Calculated properties

formula; space group; system; theory; remark; result
CsHSe; -; (100) film, about 10 Å thick (on the ordered crystal's own axes); HSE06; -; theoretical smallest direct gap 3.547 eV
AlMo; P4/nmm, no. 129; -; r2SCAN; -; bulk modulus 177 GPa
(11-20)-oriented S₂SeZn₃ surface; P3m1, no. 156; 7.7 Å thick layer; r2SCAN; -; "mean distance to the nearest neighbour 2.297 Å; distance between the film's outermost nuclei 6.435 Å; shortest distance between two atoms 2.256 Å"
hexagonal perovskite barium nickel trioxide; -; Sb atom occupying a Ni lattice site (Sb(Ni)), on 1 of 12 sublattice sites; HSE06; doubtful: differences from other cells or methods may come from unequal k-meshes, smearings or other settings; "theoretical widest gap near the Fermi level 1.338 eV; theoretical gap between filled and empty levels 1.252 eV"
(010)-oriented GaN₄ScY₂ surface; C2/m, no. 12; 8.1 Å thick layer; HISS+SOC; -; electron affinity 1.9 eV
Ca3EuBi2Sb4; Cm; -; HSE06; doubtful: it includes the strain energy of another functional's geometry; formation energy -0.8 eV/atom
L12 Rh₃Ti; -; Ca atom occupying a Rh lattice site (Ca(Rh)), on 1 of 24 sublattice sites; HSE06; -; density of states within about 0.4 eV of the Fermi level 0.572 states/eV per atom
BaCsFTe; P4/nmm, no. 129; -; HSE06; -; theoretical band gap 2.1 eV